Simulation summary

| Crystal | Space group | Method | Result |
|---|---|---|---|
| ordered Ta3Te1.5S0.5 | Amm2 | r2SCAN+D3(BJ) | average distance from S to its 5 nearest neighbors 2.589 Å |
| Cu4TiTe3S | Cm | HSE06 | average distance from S to its 5 nearest neighbors 2.337 Å; average distance from Te to its 5 nearest neighbors 2.625 Å |